Computed values

PBE0-D3(BJ)/SMD//B3LYP-D4 run on aqueous oxidation of the Si-H bond of Si(OSiH3)3-H (a cluster model of silicon's native oxide) by H2O2 with F⁻, stepwise oxidation mechanism, with 3 additional explicit waters, etchant as a preformed complex at 1 M (remark: this method missed its lab check; the change with temperature is unreliable) finished: log10 of the Eyring rate constant per bond (s⁻¹) at 80 °C and 1 M preassociated etchant = -2.0
ωB97M-V//r²SCAN+rVV10 run on amorphous Si3N4 with 4.3 NH2 and 4.3 NH per nm², reaction N-H* + HfCp(NMe2)3 → N-Hf(C5H5)(NMe2)2* + HNMe2 (HfCp(NMe2)3 = (cyclopentadienyl)tris(dimethylamido)hafnium) at a full inhibitor layer of 2,2,6,6-tetramethyl-3,5-heptanedione (enol) (bound by Hthd + NH2* → C11H19O2* + NH3; 1.7 per nm²), less one molecule per cell,, 1.16 nm² cell (remark: not checked against measurements; its edge-sharing tetrahedra may be unusually reactive; one patch of a glass that a learned potential made; the reference layer relaxed to a lower form; the slab has a lower form) finished: energy of the transition state with respect to the separated reactants = -0.10 eV, transition-state energy relative to the adsorbed state = 0.97 eV, increase in TS energy caused by the inhibitor, relative to the uninhibited surface, each at its best site = 0.44 eV, reaction energy to the adsorbed products, relative to the separated reactants = -0.69 eV, E(separated products) − E(separated reactants) = -0.75 eV
PBEsol ΔSCF on r²SCAN geometries run on diamond cubic Si, O_i–Al_Si complex, charge -1, atom: Al with 1 O at 1.69 Å and 3 Si at 2.40 Å, part of the defect (remark: such values missed their lab check, which had only other elements; one k-point can split like atoms by about 0.3 eV) finished: Al 2p core-level binding energy shift relative to substitutional Al on the Si site in charge state -1 = 0.08 eV
HSE06 ΔSCF on r²SCAN+rVV10 geometries run on α-cristobalite SiO2(101) slab with single (Q3) silanols at a coverage of 4.9 nm⁻², N atom (in C9H22N3, which has no bond to the surface; bonded to H and 2 C; donating an H bond to O) of reacted N,N'-diisopropyl-N'',N''-dimethylguanidine (turned into C9H22N3 (with H from the slab, with no bond to the surface)), adsorbate coverage of 0.61 per nm² (remark: its lab check passed, but had no case like this; other products may be lower) finished: BE(N 1s) relative to E_vac of the surface prior to adsorption (single-line experimental calibration) = 405.27 eV
HSE run on an As dangling bond (backed by two Ga and one In) near the interface of Al2O3 on In0.5Ga0.5As(110), 1.0 Å into the In0.5Ga0.5As from interface 2, the lower (110) face of In0.5Ga0.5As against Al2O3 (remark: one site in one model; shallow levels aren't counted) finished: defect charge q stable over the whole In0.5Ga0.5As bandgap = -1 e
r²SCAN+rVV10 run on Al,Ga-codoped polar orthorhombic (Pca2_1) Hf0.5Zr0.5O2 with Al on 6.25% and Ga on 6.25% of the cation sites and compensating vacancies on 3.12% of the O sites, zero stress, one Hf14Zr14Al2Ga2O62 special quasirandom structure (SQS) (remark: not checked against measurements; the polar phase is strongly distorted) finished: bulk modulus (Voigt–Reuss–Hill average) = 190 GPa, arithmetic mean of the Voigt and Reuss shear moduli = 82 GPa
r²SCAN run on InGaZnO4 in the amorphous phase, Ga atom (bonded to 4 O; 2.87 Å from the defect) at an O vacancy (charge +2; the missing O was bonded to 1 Ga and 2 Zn; nearest metals Zn at 2.0 Å, Zn at 2.0 Å, Ga at 2.6 Å, Ga at 2.9 Å and In at 3.7 Å) (remark: such values missed their lab check; a learned potential made the glass; includes a lasting rearrangement of the glass) finished: gallium-71 quadrupolar coupling C_Q = -25.6 MHz, η (EFG) = 0.64
HSE run on Si2N2O (Cmc21), F on O's site next to interstitial H, charge -1, spin 1/2, about Cs symmetry, nucleus: O with 2 Si at 1.62 Å, 3.32 Å from the atom with the most spin (remark: this charge is never the stable one) finished: Np↑ − Np↓ in the atom's PAW sphere = 0.007 electrons
PBE0-D3(BJ)/SMD//B3LYP-D4 run on aqueous GeH(SiH3)2-SiH3 + OH⁻ reaction (Ge–Si cleavage, SiGe cluster model), 3 additional explicit water molecules, 1 M etchant, direct pathway without adduct formation (remark: this method missed its lab check) finished: Gibbs free energy of the reactant complex relative to the separated reactants at 25 °C = 31.6 kJ/mol, ΔG of the intermediate vs. separated reactants (bond broken, new group bound to the center, 25 °C) = 117.2 kJ/mol, ΔG of TS2 vs. separated reactants (H transfer, 25 °C) = 124.8 kJ/mol, ΔG(separated reactants → product complex) at 25 °C = 49.3 kJ/mol
RPBE-D3//r²SCAN+rVV10 run on HI/fluorinated m-HfO2(-111) (18.3 F nm⁻²), 0.76 intact molecules per nm² (remark: not checked against measurements; the surface is metastable, as it has a lower form; a bond of the surface opens) finished: energy of adsorption, negative when adsorption is favorable = -0.21 eV
transition-state theory on rev-vdW-DF2//r²SCAN+rVV10 run on non-crystalline TiO2 with 4.1 surface OH groups per square nanometer, reaction O-H* + Ti(NMe2)4 → O-Ti(NMe2)3* + HNMe2 (Ti(NMe2)4 = tetrakis(dimethylamido)titanium) at a full inhibitor layer of (dimethylamino)trimethylsilane (bound by SiMe3(NMe2) + H* → SiC3H9* + C2H7N; 3.4 per nm²), less one molecule per cell,, 1.46 nm² supercell, gas pressure 10 Pa (remark: not checked against measurements; one patch of a glass that a learned potential made; with estimated vibrations) finished: log10 of the rate constant from the adsorbed state in s⁻¹ at 250 °C = 11.5, log kb (base 10, backward reaction, s⁻¹) at 250 °C = 10.4, log10 γ (γ = reaction probability per collision) at 250 °C = -1.5
HSE run on wurtzite GaN (P6_3mc), N_i–N_i complex, charge +1, spin 1/2, about C1 symmetry, nucleus: Ga with 4 N at 1.91 to 1.96 Å, 2.45 Å from the atom with the most spin finished: ⁶⁹Ga quadrupole coupling constant = 20.8 MHz, quadrupole asymmetry parameter = 0.69, atomic spin population (Voronoi partitioning) = 0.008 electrons, s-projected spin magnetization within the atom's PAW sphere = 0.002 electrons, Np↑ − Np↓ in the atom's PAW sphere = 0.001 electrons, integrated d spin density inside the atomic PAW sphere = 0.006 electrons
B2GP-PLYP-D3(BJ)//ωB97X-D3(BJ) run on gas-phase dissociative ionization e⁻ + SiH2(NEt2)2 → SiH2(NEt2) + NEt2⁺ (rearranged) + 2 e⁻ (remark: not checked against measurements) finished: thermochemical threshold at 0 K = 9.00 eV
HSE06 on r²SCAN geometries run on In-Ga-Zn oxide (amorphous, 5:1:3 metal atomic ratio), In atom (neighbours O at 2.12, 2.19, 2.21, 2.26 and 2.26 Å; nearest metal In at 3.11 Å; 2.02 Å from the defect) with the most spin in its sphere at an O vacancy (charge +1; the missing O was bonded to 4 In; nearest metals In at 2.0 Å, In at 2.0 Å, In at 2.3 Å, In at 3.6 Å and In at 3.7 Å) (remark: not checked against measurements; a learned potential made the glass; it may ionize in a larger cell; this method's Ga and In couplings were 30 to 70% too small in two measured radicals; the isotropic part lacks core polarization; this form is never the stable one in HSE06) finished: Fermi contact term for ¹¹⁵In = 1583 MHz, ¹¹⁵In hyperfine coupling tensor principal component (smallest in magnitude) = 1535 MHz, ¹¹⁵In hyperfine interaction along the principal axis of second-strongest coupling = 1537 MHz, ¹¹⁵In hyperfine interaction along the principal axis of strongest coupling = 1678 MHz
ωB97M-V//ωB97X-D3(BJ) run on gas-phase dissociation CHF2OCH3⁻ (in loosely held pieces) → CH3OCF2⁻ (rearranged) + H, parent molecule: difluoromethyl methyl ether (remark: not checked against measurements; the ion is at best metastable) finished: fragmentation energy at 0 K = 0.42 eV
B2GP-PLYP-D3(BJ)//ωB97X-D3(BJ) run on the gas-phase dissociative ionization e⁻ + MoO2(OMe)2 → MoO(OMe)2⁺ + O + 2 e⁻ (remark: not checked against measurements) finished: thermochemical threshold at 0 K = 13.82 eV
r²SCAN+rVV10 run on hydrogenated amorphous silicon carbonitride (a-SiCN:H, 39 at.% H, Si36N22C28H54 cell), reaction Si-H + H2O → Si-OH + H2 of one molecule with one Si-H bond, typical-bond average, N = 3 (remark: this method missed its lab check on reaction energies; the glass is a bond-switching model) finished: energy of reaction (referenced to the free gas and pristine glass, with the byproduct desorbed to the gas phase, negative when favorable) = -1.06 eV
scalar-relativistic r²SCAN run on neutral Br atom interacting with a neutral Ru atom in vacuum, μ < 0 if Ru is δ−, lowest-energy electronic solution found finished: net electric dipole at a pair distance of 1.3 Å = -0.22 D, net electric dipole at a pair distance of 1.4 Å = 0.08 D, net electric dipole at a pair distance of 1.5 Å = 0.90 D, net electric dipole at a pair distance of 1.6 Å = 1.10 D, net electric dipole at a pair distance of 1.8 Å = 1.62 D, net electric dipole at a pair distance of 2 Å = 2.40 D
transition-state theory on r²SCAN+rVV10 run on clean (111) facet of Cu, reaction Hf(NMe2)4 → C8H23HfN4* + H* (by C-H scission; Hf(NMe2)4 = tetrakis(dimethylamido)hafnium) at a full inhibitor layer of methanethiol (bound by MeSH → CH3S* + ½ H2; 6.1 per nm²), 1.48 nm² supercell, gas pressure 10 Pa (remark: not checked against measurements; an unconfirmed saddle; the inhibitors move aside, over an unknown barrier; with estimated vibrations) finished: Arrhenius parameter Ea for the rate constant from the adsorbed state at 250 °C = 1.91 eV, log10 of the frequency factor for reaction of the adsorbed molecule in s⁻¹ at 250 °C = 9.9, log10 of the rate constant from the adsorbed state in s⁻¹ at 250 °C = -8.5, log10 γ (γ = reaction probability per collision) at 250 °C = -22.3
PBEsol + Landauer transport run on Ti at the Σ9 (221)[1-10] symmetric tilt grain boundary in fcc Rh, substituting for Rh, 1.15 solute atoms per nm² (remark: the same calculation in r2SCAN missed its lab check on pure metals' clean boundaries; may not be converged) finished: segregation-induced change in GB specific resistance = 0.053 fΩ m², resistance-area product = 0.460 fΩ m², average electron reflection coefficient = 50.8 %, areal Landauer conductance = 1.104 ×10¹⁵ S/m²
HSE06 on r²SCAN+rVV10 geometries run on P42/nmc tetragonal HfO2 containing 37.5% tin on the metal sites, zero stress, one Hf20Sn12O64 special quasirandom structure (SQS) (remark: the same calculation in r2SCAN+rVV10 missed its lab check; the monoclinic phase is strongly distorted; the tetragonal cell is distorted, and is tetragonal only on average) finished: energy relative to the monoclinic phase = 95.2 meV per formula unit
PBEsol ΔSCF on r²SCAN+rVV10 geometries run on Ru(0001), with a quarter layer of O in hcp hollows (2×2), C atom (bonded to 2 F and C, and to O of the surface) of intact adsorbed hexafluorobutadiene, coverage 0.99 per nm² (remark: its lab check passed, but had no case like this; at best metastable, as a reacted form is lower; a bond of the surface opens) finished: C 1s binding energy (referenced to the Fermi level, calibrated to one measured line) = 289.81 eV
scalar-relativistic r²SCAN run on neutral Ge atom interacting with a neutral La atom in vacuum, μ < 0 if La is δ−, lowest-energy electronic solution found finished: net electric dipole at a pair distance of 2.2 Å = 5.48 D, net electric dipole at a pair distance of 2.4 Å = 6.27 D
LAK ΔSCF on r²SCAN geometries run on In-Ga-Zn oxide (amorphous, 3:2:1 metal atomic ratio), Zn atom (neighbours O at 1.89, 1.96, 1.99 and 2.02 Å; nearest metal In at 2.98 Å), defect-free, melt-quenched sample 2 (remark: not checked against measurements; a learned potential made the glass) finished: Zn 2p chemical shift in binding energy, referenced to the average of all Zn sites in the defect-free film = -0.29 eV